{"formula": "5-atom Mo cluster on the clean buckled-dimer Si(100)-p(2×2) surface", "case": "most stable cluster geometry obtained, surface reaction not included", "xc": "r²SCAN+rVV10", "remark": "this method missed its lab check; an atom lies within the surface; rests on an intact structure that is metastable against reacting with the surface", "energy released per atom when isolated adatoms aggregate into the cluster (positive if exothermic) [eV]": 0.58, "detachment energy of one atom to an isolated adatom [eV]": 0.34, "formation energy per metal atom (reference: bulk metal) [eV]": 1.31, "mean adsorption energy per atom relative to free atoms (positive = exothermic) [eV]": 4.67, "energy to split into supported clusters of 3 and 2 atoms [eV]": 0.71}
{"formula": "Mo(110)-supported Bi3 cluster", "case": "most stable cluster geometry obtained, surface reaction not included", "xc": "PBEsol", "remark": "the same calculation in r2SCAN+rVV10 missed its lab check", "energy released per atom when isolated adatoms aggregate into the cluster (positive if exothermic) [eV]": -0.08, "detachment energy of one atom to an isolated adatom [eV]": -0.16, "mean adsorption energy per atom relative to free atoms (positive = exothermic) [eV]": 4.56}
{"formula": "a 3-atom Ta cluster on hydroxylated α-Al2O3(0001), with 15.3 bridging OH per nm²", "case": "lowest form found, unreacted with the surface", "xc": "PBEsol", "remark": "the same calculation in r2SCAN+rVV10 missed its lab check; rests on an intact structure that is metastable against reacting with the surface", "energy released per atom when isolated adatoms aggregate into the cluster (positive if exothermic) [eV]": 3.02, "detachment energy of one atom to an isolated adatom [eV]": 4.78, "formation energy per metal atom (reference: bulk metal) [eV]": 4.28, "mean adsorption energy per atom relative to free atoms (positive = exothermic) [eV]": 4.66}
{"formula": "In_2 on the (101) surface of α-cristobalite SiO2 bearing 4.9 F atoms per nm²", "case": "most stable cluster geometry obtained, surface reaction not included", "xc": "rev-vdW-DF2", "remark": "the same calculation in r2SCAN+rVV10 missed its lab check", "energy released per atom when isolated adatoms aggregate into the cluster (positive if exothermic) [eV]": 0.55, "detachment energy of one atom to an isolated adatom [eV]": 1.11, "mean adsorption energy per atom relative to free atoms (positive = exothermic) [eV]": 0.83}
{"formula": "Mn_6 cluster on 1L-WSe2", "case": "most stable cluster geometry obtained, surface reaction not included", "xc": "PBEsol", "remark": "the same calculation in r2SCAN+rVV10 missed its lab check", "energy released per atom when isolated adatoms aggregate into the cluster (positive if exothermic) [eV]": 1.37, "detachment energy of one atom to an isolated adatom [eV]": 1.59, "mean adsorption energy per atom relative to free atoms (positive = exothermic) [eV]": 2.17, "energy to split into supported clusters of 4 and 2 atoms [eV]": 2.73, "energy to split into supported clusters of 3 and 3 atoms [eV]": 2.59}
{"formula": "3-atom W cluster on TiN(111), with a full layer of O in the places of the next N, and H on one O in three", "case": "most stable cluster geometry obtained, surface reaction not included", "xc": "r²SCAN+rVV10", "remark": "this method missed its lab check; rests on an intact structure that is metastable against reacting with the surface; an idealized termination", "energy released per atom when isolated adatoms aggregate into the cluster (positive if exothermic) [eV]": 1.43, "detachment energy of one atom to an isolated adatom [eV]": 2.76, "formation energy per metal atom (reference: bulk metal) [eV]": 4.41, "mean adsorption energy per atom relative to free atoms (positive = exothermic) [eV]": 3.94}
{"formula": "Ta(110)-supported Mo4 cluster", "case": "most stable cluster geometry obtained, surface reaction not included", "xc": "PBEsol", "remark": "the same calculation in r2SCAN+rVV10 missed its lab check", "energy released per atom when isolated adatoms aggregate into the cluster (positive if exothermic) [eV]": 0.58, "detachment energy of one atom to an isolated adatom [eV]": 1.03, "formation energy per metal atom (reference: bulk metal) [eV]": 0.71, "mean adsorption energy per atom relative to free atoms (positive = exothermic) [eV]": 6.41, "energy to split into supported clusters of 2 and 2 atoms [eV]": 1.19}
{"formula": "palladium cluster (n = 4) on a bare WC(0001) substrate with an tungsten-terminated surface", "case": "most stable cluster geometry obtained, surface reaction not included", "xc": "RPBE", "remark": "the same calculation in r2SCAN+rVV10 missed its lab check; a larger cell may hold a lower, longer shape", "energy released per atom when isolated adatoms aggregate into the cluster (positive if exothermic) [eV]": 0.02, "detachment energy of one atom to an isolated adatom [eV]": 0.05, "mean adsorption energy per atom relative to free atoms (positive = exothermic) [eV]": 3.81, "energy to split into supported clusters of 2 and 2 atoms [eV]": 0.09}
{"formula": "a 4-atom Ru cluster on bare β-Si3N4(0001)", "case": "lowest form found, unreacted with the surface", "xc": "rev-vdW-DF2", "remark": "the same calculation in r2SCAN+rVV10 missed its lab check; the surface is metastable, as it has a lower form", "energy released per atom when isolated adatoms aggregate into the cluster (positive if exothermic) [eV]": 0.38, "formation energy per metal atom (reference: bulk metal) [eV]": 1.20, "mean adsorption energy per atom relative to free atoms (positive = exothermic) [eV]": 5.96, "energy to split into supported clusters of 2 and 2 atoms [eV]": 0.34}
{"formula": "Ag_3/GaN(10-10) (clean surface)", "case": "most stable cluster geometry obtained, surface reaction not included", "xc": "r²SCAN+rVV10", "remark": "this method missed its lab check", "energy released per atom when isolated adatoms aggregate into the cluster (positive if exothermic) [eV]": 0.57, "detachment energy of one atom to an isolated adatom [eV]": 0.70, "formation energy per metal atom (reference: bulk metal) [eV]": 0.90, "mean adsorption energy per atom relative to free atoms (positive = exothermic) [eV]": 2.27}
{"formula": "Al_5 adsorbed on the (2×2) O(hcp)/Ru(0001) surface at 0.25 ML O coverage", "case": "most stable cluster geometry obtained, surface reaction not included", "xc": "RPBE", "remark": "the same calculation in r2SCAN+rVV10 missed its lab check; a larger cell may hold a lower, longer shape; rests on an intact structure that is metastable against reacting with the surface", "energy released per atom when isolated adatoms aggregate into the cluster (positive if exothermic) [eV]": 0.15, "detachment energy of one atom to an isolated adatom [eV]": 0.21, "formation energy per metal atom (reference: bulk metal) [eV]": -0.33, "mean adsorption energy per atom relative to free atoms (positive = exothermic) [eV]": 3.49, "energy to split into supported clusters of 3 and 2 atoms [eV]": 0.46}
{"formula": "a 2-atom Sn cluster on bare cubic TaN(100), distorted", "case": "lowest form found, unreacted with the surface", "xc": "PBEsol", "remark": "the same calculation in r2SCAN+rVV10 missed its lab check; a soft, vacancy-free slab, unlike the real crystal", "energy released per atom when isolated adatoms aggregate into the cluster (positive if exothermic) [eV]": 0.04, "detachment energy of one atom to an isolated adatom [eV]": 0.09}